crystal; system; functional; remark; result
pristine m-HfO2(-111) surface; band of the antisymmetric Hf-O stretch of O bonded to three Hf and Mo (one mode per cell) at the reacting site after the step MoCl5 → MoCl4* + Cl*, 1.3 nm² cell; rev-vdW-DF2; "not checked against measurements; the product may have lower forms; less sure, as it couples to atoms that were held"; infrared intensity (per cell, field normal to the surface) 0.0 km/mol
α-cristobalite SiO2(101) with a single-silanol density of 4.9 nm⁻²; reaction O-H* + SiH3(NEt2) → O-SiH3* + HNEt2 (first ligand exchange), 1.63 nm² cell; r2SCAN+rVV10; -; length of the new Si-O bond in the product 1.64 Å